DFT results

r2SCAN meta-GGA predicts that P1 Si2 Ti3 Zr3 in P-62m has a density of 5.421 g/cm³, a mean distance to the nearest neighbour of 2.647 Å, a lattice constant a of 6.962 Å, a lattice constant c of 3.680 Å and a mean distance from the Si site to its 9 nearest neighbours of 2.765 Å.
DFT (PBEsol) predicts that CoGeSi in P21/m has a density of 6.616 g/cm³, a mean distance to the nearest neighbour of 2.324 Å, a lattice constant a of 4.621 Å, a lattice constant b of 3.871 Å, a lattice constant c of 4.765 Å and a β of the conventional cell of 109.9 °.
r2SCAN meta-GGA gives Nb1 Rh1 in Cmmm a density of 10.34 g/cm³, a mean distance to the nearest neighbour of 2.737 Å, a lattice constant a of 6.445 Å, a lattice constant b of 6.819 Å, a lattice constant c of 2.861 Å and a mean distance from the Nb site to its 11 nearest neighbours of 2.786 Å.
HSE06 hybrid DFT predicts that Al1 As1 Ga3 Sb3 in Pmm2 has a density of 5.128 g/cm³, a mean distance to the nearest neighbour of 2.566 Å, a lattice constant a of 4.266 Å, a lattice constant b of 8.539 Å, a lattice constant c of 6.013 Å and a mean distance from Ga to its 4 nearest neighbours of 2.620 Å.
HSE06 hybrid DFT predicts that I1 Ir1 O6 Sr1 in P312 has a density of 6.561 g/cm³, a mean distance to the nearest neighbour of 1.989 Å, a lattice constant a of 5.234 Å, a lattice constant c of 5.363 Å and a mean distance from the Ir site to its 6 nearest neighbours of 2.033 Å.
r2SCAN meta-GGA gives In1 Si1 Ti6 in P-6m2 a density of 5.343 g/cm³, a mean distance to the nearest neighbour of 2.830 Å, a lattice constant a of 5.760 Å, a lattice constant c of 4.652 Å and a mean distance from the Si site to its 12 nearest neighbours of 2.854 Å.
r2SCAN meta-GGA predicts that ZrRhBi in F-43m (-2% biaxial strain in the (001) plane) has a density of 10.41 g/cm³, a mean distance to the nearest neighbour of 2.755 Å, a shortest distance from Rh to its first shell of neighbours of 2.755 Å, a longest distance from Rh to its first shell of neighbours of 2.755 Å and a strain normal to the (001) plane of 1.887 %.
r2SCAN meta-GGA predicts that YAlGa in P-6m2 has a density of 4.924 g/cm³, a mean distance to the nearest neighbour of 2.717 Å, a lattice constant a of 4.325 Å, a lattice constant c of 3.864 Å and a mean distance from the Ga site to its 3 nearest neighbours of 2.497 Å.
DFT (PBEsol) predicts that IrB (iridium monoboride) in Pnma has a density of 15.18 g/cm³, a mean distance to the nearest neighbour of 2.095 Å, a lattice constant a of 5.757 Å, a lattice constant b of 3.830 Å, a lattice constant c of 4.030 Å and a mean distance from the Ir site to its 7 nearest neighbours of 2.327 Å.
DFT (PBEsol) gives La6In2NO in Fm-3m a density of 7.105 g/cm³, a mean distance to the nearest neighbour of 2.715 Å, a lattice constant a of 10.07 Å and a mean distance from the In site to its 12 nearest neighbours of 3.561 Å.
r2SCAN meta-GGA predicts that La1 Pd2 Zr1 in P4/mmm has a density of 8.533 g/cm³, a mean distance to the nearest neighbour of 2.939 Å, a lattice constant a of 3.402 Å, a lattice constant c of 7.446 Å and a mean distance from the Zr site to its 8 nearest neighbours of 2.820 Å.
HSE06 hybrid DFT predicts that O4 Rb1 Ta1 Tl2 in Cm has a density of 6.618 g/cm³, a mean distance to the nearest neighbour of 2.124 Å, a lattice constant a of 10.75 Å, a lattice constant b of 6.537 Å, a lattice constant c of 6.163 Å and a β of the conventional cell of 121.1 °.